Zr8AgAl2Pb4N4 (Pm); DFT-PBEsol; ρ: 8.26 g/cm^3; decomposition energy (negative if stable): 86 meV atom⁻¹; D(EF): 0.33 per eV per atom
HoCo2P2 (I4/mmm); DFT-r2SCAN (remark: 4f moments left out; the magnetic order is undecided); magnetization M: 0.00 μB/atom
SnV2Br6 (C2/m); DFT-HSE06; computed band gap Eg: 2.28 eV
Tl2TeO6 (P4_2/mnm); DFT-PBEsol; enthalpy of formation: -0.84 eV per atom
α-ZrSi (Pnma), (210) surface; DFT-r2SCAN; work function: 4.13 eV
(SF6)(F2) (R-3), (02-21) surface; r²SCAN+rVV10; surface energy per unit area: 0.09 J/m²
(112) Rh2HfIn surface (I4/mmm); DFT-r2SCAN; surface energy per unit area: 1.60 J/m²
Mg4Co2Rh5P6 (I4/mmm); DFT-r2SCAN; bulk modulus: 167 GPa